When Bi2CN2O2 (P-3m1) is calculated with BEEF-vdW, the theoretical energy gap is 2.15 eV. We ran HSE12s on As1 C2 V4 Zn1 (P6̄m2) (-1.5% uniaxial strain along [11-20]) and found that its theoretical energy gap is 0.00 eV. We ran DFT-r2SCAN on B4 Cr1 Mo1 (P6/mmm) and found that its theoretical energy gap is 0.00 eV. We ran WC on half-Heusler ErNiBi and found that its theoretical energy gap is 0.00 eV. When B1 In3 N2 P2 (P3m1) (-3.6% biaxial strain in the (0001) plane) is calculated with vdW-DF3-opt1, the theoretical energy gap is 0.00 eV. When ruthenium tetroxide (C2/c) (+1.5% uniaxial strain along [100]) is calculated with HSE06+D3(BJ), the theoretical energy gap is 3.51 eV. We ran DFT-HSE06 on Al3 O14 Sb1 Si2 Sr3 (P321) (+1.5% biaxial strain in the (0001) plane, other dimensions held) and found that its theoretical energy gap is 5.81 eV. We ran r2SCAN+SOC on Zr2Ti2Ru3N7 (R3m) (-1.5% biaxial strain in the (0001) plane) and found that its theoretical energy gap is 0.00 eV. We ran DFT-HSE06 on Co2 Pd2 Pt3 (Imm2) and found that its theoretical energy gap is 0.00 eV. We ran DFT-r2SCAN on Ba2 Fe1 O6 Pt1 (Fm3̄m) (+1.6% biaxial strain in the (110) plane, other dimensions held) and found that its theoretical energy gap is 0.00 eV. We ran DD-RSH-CAM on Al3 As3 In1 P1 (Pmm2) (-0.8% uniaxial strain along [001]) and found that its theoretical energy gap is 1.99 eV. When Ba3 Cu4 Sb4 (C2/m) (at 4 GPa) is calculated with DFT-PBEsol, the theoretical energy gap is 0.00 eV.